Cr_W (site 1 of 2) in ordered Mo0.5W0.5N (P3m1) (on 1 of 8 sublattice sites) was studied in RPBE (remark: doubtful: it includes the strain energy of another functional's geometry), where its substitution energy equals -0.5 eV.
Within GGA-PBE, Cl_S (site 2 of 2) in Pt2S2SeTe (P3m1) (on 1 of 8 sublattice sites) (remark: doubtful: it includes the strain energy of another functional's geometry) is found to have a substitution energy of 0.3 eV.
Within r²SCAN, C_N (next to 4 In, 1 Sc and 1 Y) in YScInN3 (I4mm) (on 1 of 15 sublattice sites) is found to have a substitution energy of 3.3 eV.
Within GGA-PBEsol, V substituting for Mo in TaMoS4 (P-6m2) (1 in 4) (remark: doubtful: it includes the strain energy of another functional's geometry) is found to have a substitution energy of 0.2 eV.
Within MACE-MPA-0 (machine-learned potential), Ta_Zr (site 1 of 2) in ZrSiC2 (P3m1) (on 1 of 8 sublattice sites) is found to have a substitution energy of -1.1 eV.
Within LAK, Pb_Bi in a sheet of BiSbS3 (on 1 of 4 sublattice sites) (remark: doubtful: it includes the strain energy of another functional's geometry) is found to have a substitution energy of 0.2 eV.
Cr_W in WMo2C3 (P-6m2) (on 1 of 4 sublattice sites) was studied in r²SCAN, where its substitution energy equals 1.0 eV.
S_F in rutile MgF2 (P42/mnm) (+1.5% (001) epitaxial strain, dopant fraction 1/16) was studied in RPBE (remark: doubtful: it includes the strain energy of another functional's geometry), where its substitution energy equals 6.9 eV.
Si_P in BP (R3m) (on 1 of 25 sublattice sites) was studied in r2SCAN+rVV10 (remark: doubtful), where its substitution energy equals 1.6 eV.
Within rev-vdW-DF2, B_Si in zinc-blende Si0.5Ge0.5 (on 1 of 16 sublattice sites) (remark: doubtful: it includes the strain energy of another functional's geometry) is found to have a substitution energy of 0.7 eV.
Cd substituting for Cu in Cu2ZnGeTe4 (I-42m) (1 in 8) was studied in DFT-LDA (remark: doubtful: it includes the strain energy of another functional's geometry), where its substitution energy equals 0.0 eV.
S_Cl in Na3OCl (Pm-3m) (on 1 of 8 sublattice sites) was studied in PBE+D3 (remark: doubtful: it includes the strain energy of another functional's geometry), where its substitution energy equals 2.5 eV.
Within DFT-LDA, Sb_P in MoP (P3m1) (on 1 of 18 sublattice sites) is found to have a substitution energy of 3.0 eV.
Within PET-OMat-S (machine-learned potential), Cu substituting for Mg in ilmenite-type MgSnO3 (R-3) (1 in 8) is found to have a substitution energy of 5.2 eV.
Within MACE-MPA-0 (machine-learned potential), Cd_Al in D03-ordered Fe3Al (on 1 of 8 sublattice sites) is found to have a substitution energy of 2.3 eV.
Within GGA-PBEsol, Cs_Rb in bcc Rb (on 1 of 32 sublattice sites) is found to have a substitution energy of 0.0 eV.
Within PBE+rVV10L, N substituting for O (site 5 of 7) in Na2Mn3O7 (P-1) (1 in 14) (remark: doubtful: it includes the strain energy of another functional's geometry) is found to have a substitution energy of 3.7 eV.
Within GGA-PBEsol, Zr_Sn in TiSnS4 (Imma) (on 1 of 6 sublattice sites) is found to have a substitution energy of -3.9 eV.
Pd substituting for Au in B2 MgAu (Pm-3m) (1 in 16) was studied in r²SCAN (remark: doubtful), where its substitution energy equals -0.3 eV.
Within DFT-LDA, Na_Li (site 2 of 5) in Li5CuCl6 (P3m1) (on 1 of 15 sublattice sites) (remark: doubtful: it includes the strain energy of another functional's geometry) is found to have a substitution energy of 0.3 eV.
Within DFT-LDA, I_Se in a sheet of HfSe2 (in-plane biaxial strain ε = -0.8%, substitution fraction 1/24) (remark: doubtful: it includes the strain energy of another functional's geometry) is found to have a substitution energy of 0.0 eV.
Within GGA-PBEsol, vanadium on the chromium site in W2MoCrN4 (P-3m1) (on 1 of 4 sublattice sites) (remark: doubtful) is found to have a substitution energy of -1.4 eV.
Within DFT-LDA, Cl_Se in rock-salt SrSe (on 1 of 16 sublattice sites) is found to have a substitution energy of 0.0 eV.
Au substituting for Pb (site 1 of 2) in Pb4SnSe5 (C2/m) (1 in 12) was studied in GGA-PBEsol, where its substitution energy equals 1.9 eV.
As_O in Fe2OSe (Cmmm) (on 1 of 8 sublattice sites) was studied in GGA-PBEsol, where its substitution energy equals 3.6 eV.
Ge_Si (site 3 of 4) in ZrPt3Si4 (Pm) (on 1 of 16 sublattice sites) was studied in GGA-PBE, where its substitution energy equals 0.2 eV.
Within DFT-LDA, Br_S (site 3 of 3) in ordered WS1.5Te0.5 (P3m1) (on 1 of 12 sublattice sites) (remark: doubtful: it includes the strain energy of another functional's geometry) is found to have a substitution energy of 1.6 eV.
N substituting for C in a sheet of C (1 in 54) was studied in PET-OMAD-S+D3(BJ) (machine-learned potential), where its substitution energy equals 0.1 eV.
Mo substituting for Ta in TaV4Cr (F-43m) (1 in 4) was studied in r²SCAN, where its substitution energy equals 0.5 eV.
Within GGA-PBE, Au_Pd in PdCoSi4 (P4/mmm) (on 1 of 4 sublattice sites) (remark: doubtful: it includes the strain energy of another functional's geometry) is found to have a substitution energy of 1.4 eV.
Sc substituting for Zr (site 1 of 2) in HfZr3O8 (Amm2) (1 in 6) was studied in AM05 (remark: doubtful: it includes the strain energy of another functional's geometry), where its substitution energy equals 2.7 eV.
Within r2SCAN+SOC, Hf substituting for Zr in ZrOs2 (P63/mmc) (1 in 12) (remark: doubtful: it includes the strain energy of another functional's geometry) is found to have a substitution energy of 0.0 eV.